DFT results

Cd3SSe2 [Cc]
functional: GAM
volume: 29.9 Å³/atom

VBrCl [P3m1]
functional: HSE06+D3(BJ)
remark: not the ground state
lowest optical phonon at the zone centre (negative if imaginary): 160.3 cm⁻¹

MgZn5S4Se2 [P3m1], +2% biaxial strain in the (0001) plane, other dimensions held
functional: HSE06
computed band gap: 2.66 eV

Nb4WCN4 [P-6m2]
functional: PBEsol
bulk modulus: 339 GPa